Simulation summary

Calculations on FrLi3I4 [Pm] with r2SCAN+rVV10 yield an electron occupation of the 5p subshell per iodine atom of 5.7 and a barycentre of the filled part of the I 5p band referenced to the valence band edge E$_{v}$ of -1.08 eV.

With r2SCAN, we obtain for BaSrZn$_{5}$ [#62] an electron occupation of the 5p subshell per barium atom of 6.0, a Ba 5p-band center vs. E$_{F}$ (occupied states) of -13.93 eV, an electron occupation of the 3d subshell per zinc atom of 10 and a Zn 3d-band center vs. E$_{F}$ (occupied states) of -7.32 eV.

Calculations on Y$_{3}$Mg$_{3}$CuAuAl [#174] with r2SCAN yield an electron occupation of the 4d subshell per yttrium atom of 2.3, an Y 4d-band center vs. E$_{F}$ (occupied states) of -1.67 eV, an electron occupation of the 3d subshell per copper atom of 9.8, a Cu 3d-band center vs. E$_{F}$ (occupied states) of -3.02 eV, an electron occupation of the 5d subshell per gold atom of 9.6 and an Au 5d-band center vs. E$_{F}$ (occupied states) of -5.15 eV.

Calculations on Hf$_{4}$RhPd [#65] with r2SCAN yield an electron occupation of the 5d subshell per hafnium atom of 3.0, a Hf 5d-band center vs. E$_{F}$ (occupied states) of -1.90 eV, an electron occupation of the 4d subshell per rhodium atom of 8.3, a Rh 4d-band center vs. E$_{F}$ (occupied states) of -2.99 eV, an electron occupation of the 4d subshell per palladium atom of 9.2 and a Pd 4d-band center vs. E$_{F}$ (occupied states) of -4.00 eV.

With r2SCAN, we obtain for Sr3RhPd [P21/c] an electron occupation of the 4d subshell per rhodium atom of 9.0, a Rh 4d-band center vs. E$_{F}$ (occupied states) of -1.49 eV, an electron occupation of the 4d subshell per palladium atom of 9.7 and a Pd 4d-band center vs. E$_{F}$ (occupied states) of -2.50 eV.

With r2SCAN, we obtain for TaMn$_{2}$Pd$_{9}$ [#123] an electron occupation of the 5d subshell per tantalum atom of 3.6, a Ta 5d-band center vs. E$_{F}$ (occupied states) of -3.49 eV, an electron occupation of the 3d subshell per manganese atom of 5.4, a Mn 3d-band center vs. E$_{F}$ (occupied states) of -2.97 eV, an electron occupation of the 4d subshell per palladium atom of 9.3 and a Pd 4d-band center vs. E$_{F}$ (occupied states) of -2.91 eV.

Calculations on C$_{32}$H$_{28}$Co$_{3}$N$_{6}$O$_{10}$ [#2] with r2SCAN+rVV10 yield an electron occupation of the 2p subshell per carbon atom of 2.5, a barycentre of the filled part of the C 2p band referenced to the valence band edge E$_{v}$ of -6.37 eV, an electron occupation of the 2p subshell per oxygen atom of 4.8 and a barycentre of the filled part of the O 2p band referenced to the valence band edge E$_{v}$ of -4.96 eV.

With r2SCAN+rVV10, we obtain for TlCdPuTe$_{3}$ [#63] an electron occupation of the 6s subshell per thallium atom of 1.9, a barycentre of the filled part of the Tl 6s band referenced to the valence band edge E$_{v}$ of -5.21 eV, an electron occupation of the 6p subshell per thallium atom of 1.0, an electron occupation of the 4d subshell per cadmium atom of 10, a barycentre of the filled part of the Cd 4d band referenced to the valence band edge E$_{v}$ of -9.02 eV and an electron occupation of the 6d subshell per plutonium atom of 2.2.

Calculations on HfZrTiNi2Pd2As4 [Pm] with r2SCAN yield an electron occupation of the 5d subshell per hafnium atom of 3.0, a Hf 5d-band center vs. E$_{F}$ (occupied states) of -3.34 eV, an electron occupation of the 4d subshell per zirconium atom of 3.2, a Zr 4d-band center vs. E$_{F}$ (occupied states) of -3.05 eV, an electron occupation of the 3d subshell per titanium atom of 2.9 and a Ti 3d-band center vs. E$_{F}$ (occupied states) of -2.35 eV.

With r2SCAN, we obtain for HfCoGe$_{2}$ [#129] an electron occupation of the 4p subshell per germanium atom of 2.9 and a Ge 4p-band center vs. E$_{F}$ (occupied states) of -3.59 eV.

With r2SCAN, we obtain for GdY$_{3}$Ag$_{4}$ [#123] an electron occupation of the 4d subshell per silver atom of 9.7 and an Ag 4d-band center vs. E$_{F}$ (occupied states) of -5.21 eV.

With r2SCAN+rVV10, we obtain for C12H14O5S [P-1] an electron occupation of the 3p subshell per sulfur atom of 1.4 and a barycentre of the filled part of the S 3p band referenced to the valence band edge E$_{v}$ of -6.70 eV.